First-principles data

Formula & System & Method & Remark & Result \\
\hline
Ni impurity at the (112̄3) symmetric tilt boundary with [11̄00] tilt axis in hexagonal close-packed Ru & one solute per 0.83 nm² of GB, occupying the Ru site that is most compressed & r2SCAN meta-GGA & this method missed its lab check & solute segregation energy, referenced to a substitutional site in bulk Ru (negative values favour segregation) -0.18 eV \\
Zr at the Ru(0001)/TiN(111) coincidence interface with Ti-terminated TiN & 1 solute per 1.01 nm², 16:13 surface unit cell match, twist angle 13.9°, TiN strain 0.3% and 0.3% & RPBE & not checked against measurements; an idealized interface, with no sites tried inside the TiN & segregation energy at the preferred site with respect to the substitutional position in bulk Ru (negative = exothermic) -0.29 eV \\
Nb-segregated Ru(0001)/3C-SiC(111) coincidence interface, Si-terminated & substituting at the most open Ru lattice site, areal density one solute per 0.76 nm², 4:3 cell matching, rotation angle 30°, SiC in-plane strains of 1.4% and 1.4% & r2SCAN meta-GGA & not checked against measurements; an idealized interface, with no sites tried inside the SiC & solute segregation energy, referenced to a substitutional site in bulk Ru (negative values favour segregation) -1.00 eV \\
Cl at the coincidence interface of Ru(0001) with Ta-terminated WC-type TaN(0001) & substituting for Ru 3.3 Å from the interface plane, one solute atom per 1.01 nm², matched at 16:13 surface cells, rotated by 13.9°, TaN strained by 2.2% and 2.2% & r2SCAN meta-GGA & not checked against measurements; an idealized interface, with no sites tried inside the TaN & solute segregation energy, referenced to a substitutional site in bulk Ru (negative values favour segregation) -0.64 eV \\
hafnium segregated at the Ru(0001)∥O-terminated α-quartz SiO₂(0001) coincidence interface & 1 solute per 0.82 nm², 13:4 surface unit cell match, twist angle 13.9°, SiO₂ strain -0.9% and -0.9% & r2SCAN meta-GGA & not checked against measurements; an idealized interface, with no sites tried inside the SiO2 & segregation energy at the preferred site with respect to the substitutional position in bulk Ru (negative = exothermic) -3.96 eV \\